Computed values

Compound; Symmetry; Functional; Remark; Result
La4Al2O; I4/mmm; SevenNet-0 (machine-learned potential); -; "elastic stiffness coefficient c44 4.95 GPa; Poisson's ratio (Voigt–Reuss–Hill average) 0.397; v_L (polycrystal) 3.782 km s⁻¹; polycrystalline transverse sound velocity 1.562 km s⁻¹; elastic Debye temperature θ_D 171.5 K"
Nb2VMo; Fm-3m; GGA-PBEsol; -; "elastic stiffness coefficient c44 26.33 GPa; Poisson's ratio (Voigt–Reuss–Hill average) 0.406; v_L (polycrystal) 5.492 km s⁻¹; polycrystalline transverse sound velocity 2.187 km s⁻¹; elastic Debye temperature θ_D 294.0 K"
Ta2RuNiSn2; I-42d; MACE-MPA-0 (machine-learned potential); -; "elastic stiffness coefficient c44 49.43 GPa; Poisson's ratio (Voigt–Reuss–Hill average) 0.361; v_L (polycrystal) 4.819 km s⁻¹; polycrystalline transverse sound velocity 2.247 km s⁻¹; elastic Debye temperature θ_D 283.4 K"
Co3Pt5; P4/mmm; MEAM (force field); -; "elastic stiffness coefficient c44 116.3 GPa; Poisson's ratio (Voigt–Reuss–Hill average) 0.350; v_L (polycrystal) 4.506 km s⁻¹; polycrystalline transverse sound velocity 2.166 km s⁻¹; elastic Debye temperature θ_D 301.5 K"
Hg3ZnSe4; I-42m; PET-OMat-S (machine-learned potential); -; "elastic stiffness coefficient c44 24.44 GPa; Poisson's ratio (Voigt–Reuss–Hill average) 0.333; v_L (polycrystal) 3.080 km s⁻¹; polycrystalline transverse sound velocity 1.542 km s⁻¹; elastic Debye temperature θ_D 167.9 K"
Ti5Cr3N8; P4mm; MACE-MPA-0 (machine-learned potential); -; "elastic stiffness coefficient c44 74.39 GPa; Poisson's ratio (Voigt–Reuss–Hill average) 0.276"
Mg6MnGa2; P-62m; SevenNet-0 (machine-learned potential); not the ground state; "elastic stiffness coefficient c44 11.27 GPa; Poisson's ratio (Voigt–Reuss–Hill average) 0.346; v_L (polycrystal) 4.298 km s⁻¹; polycrystalline transverse sound velocity 2.087 km s⁻¹; elastic Debye temperature θ_D 259.1 K"
Mg4In2N; I41/amd; MACE-MPA-0 (machine-learned potential); -; "elastic stiffness coefficient c44 36.45 GPa; Poisson's ratio (Voigt–Reuss–Hill average) 0.270; v_L (polycrystal) 4.772 km s⁻¹; polycrystalline transverse sound velocity 2.677 km s⁻¹; elastic Debye temperature θ_D 337.4 K"
BaMg2AgSi; I4mm; PET-OMat-S (machine-learned potential); -; "elastic stiffness coefficient c44 24.82 GPa; Poisson's ratio (Voigt–Reuss–Hill average) 0.268; v_L (polycrystal) 4.060 km s⁻¹; polycrystalline transverse sound velocity 2.287 km s⁻¹; elastic Debye temperature θ_D 257.1 K"
HgZn4S3Te2; R3m; Stillinger-Weber (force field); -; "elastic stiffness coefficient c44 26.72 GPa; Poisson's ratio (Voigt–Reuss–Hill average) 0.332; v_L (polycrystal) 4.925 km s⁻¹; polycrystalline transverse sound velocity 2.470 km s⁻¹; elastic Debye temperature θ_D 284.4 K"
Ni5Ga2Sb; I4/mmm; SevenNet-0 (machine-learned potential); -; "elastic stiffness coefficient c44 45.83 GPa; Poisson's ratio (Voigt–Reuss–Hill average) 0.396; v_L (polycrystal) 4.846 km s⁻¹; polycrystalline transverse sound velocity 2.012 km s⁻¹; elastic Debye temperature θ_D 290.1 K"
W3RuIr2; P4/mmm; PET-OMat-S (machine-learned potential); -; "elastic stiffness coefficient c44 194.9 GPa; Poisson's ratio (Voigt–Reuss–Hill average) 0.283; v_L (polycrystal) 5.301 km s⁻¹; polycrystalline transverse sound velocity 2.918 km s⁻¹; elastic Debye temperature θ_D 391.5 K"